First-principles data

According to r²SCAN on r²SCAN+rVV10 geometries, a surface Cu atom (bonded to O, and to Cl of the adsorbate; 0.6 Å below the adsorbate-free surface's top heavy atom) beside reacted Si2Cl6 (split into Cl4Si2 (on Cu and O) and 2 × Cl (on Cu)) on bare (111) face of Cu2O (coverage 0.81 per nm²) (remark: another termination may be more stable; the surface is metastable, as it has a lower form; other products may be lower) has a Cu Bader charge (ground state) of 0.52 e and a Bader charge of Cu with the core hole (hole charge included) of 1.07 e. According to r²SCAN on r²SCAN+rVV10 geometries, a surface Cu atom (bonded to 9 Cu, and to C of the adsorbate; level with the adsorbate-free surface's top heavy atom; one of 3 alike) beside the adsorbed product of the step Ni(CO)4 → Ni(CO)3* + CO* on bare Cu(111) (coverage 1.14 per nm²) (remark: the product may have lower forms) has a Cu Bader charge (ground state) of 0.10 e and a Bader charge of Cu with the core hole (hole charge included) of 0.57 e.